First-principles data

DFT (PBEsol) predicts that CsCuCdSeS (space group C2/m) has a Debye temperature derived from elastic moduli of 134.8 K.

DFT (PBEsol) predicts that Cd$_5$HgSe$_6$ (space group P31m) has a Debye temperature derived from elastic moduli of 171.4 K.

MACE-MPA-0 (machine-learned potential) predicts that TiCu$_9$ (space group C2/m) has a Debye temperature derived from elastic moduli of 337.5 K.

DFT (PBEsol) gives PtAgCu$_2$ (space group I4/mmm) a Debye temperature derived from elastic moduli of 284.9 K.

DFT (r2SCAN) gives YCuSe$_2$ (space group P2/m) a Debye temperature derived from elastic moduli of 268.1 K.

PET-OMat-S (machine-learned potential) predicts that Fe$_5$Mn$_2$Ni$_5$ (space group C2/m) has a Debye temperature derived from elastic moduli of 467.0 K.

DFT (PBEsol) predicts that Ti$_2$PtAl$_3$ (space group Cmmm) has a Debye temperature derived from elastic moduli of 450.0 K.

DFT-LDA gives SbAsP$_6$ (space group R3) a Debye temperature derived from elastic moduli of 264.3 K.

rigid-ion Morse (force field) predicts that Ba$_2$SnO$_4$ (space group Ama2) (remark: doubtful: it relaxed to a cell whose proportions differ from the given one's by over 8%) has a Debye temperature derived from elastic moduli of 216.9 K.

MACE-MPA-0 (machine-learned potential) gives Ti2NbP (space group Cmcm) a Debye temperature derived from elastic moduli of 453.5 K.

PET-OMAD-S (machine-learned potential) predicts that Ba$_3$Zn$_2$SnPb$_3$ (space group Cm) has a Debye temperature derived from elastic moduli of 154.8 K.

DFT (PBEsol) predicts that Ba$_5$Ga$_2$Bi$_5$ (space group C2/m) has a Debye temperature derived from elastic moduli of 149.4 K.

DFT (PBEsol) gives In$_4$GaTe$_4$Se (space group Imm2) a Debye temperature derived from elastic moduli of 171.4 K.

PET-OMAD-S (machine-learned potential) gives Ag$_2$CdSnS$_4$ (space group Pmn2$_1$) a Debye temperature derived from elastic moduli of 205.1 K.

PET-OMat-S (machine-learned potential) gives MnAu$_6$Cd$_2$ (space group C2/m) (remark: not the ground state) a Debye temperature derived from elastic moduli of 156.5 K.

DFT (PBEsol) gives In$_3$GaAs$_4$ (space group Amm2) a Debye temperature derived from elastic moduli of 198.4 K.